Calculated properties

InN (P63mc), As on N's site at the I1 stacking fault on (0001), charge 0 | HSE06 on r2SCAN geometries (remark: not checked against measurements) | segregation energy (on the site nearest the fault plane, negative if bound) -0.098 eV